1. bixbyite In2O3 [Ia-3], Cr on In's site, charge +1, spin 1, on the In site with 6 O at a mean 2.19 Å, about C2 symmetry, nucleus: In with 6 O at 2.12 to 2.32 Å, 3.82 Å from the atom with the most spin, mean of 2 alike: DD-PBE0 on HSE06 geometries C_Q(¹¹⁵In) 210 MHz, Voronoi atomic spin population ρ 0.002 electrons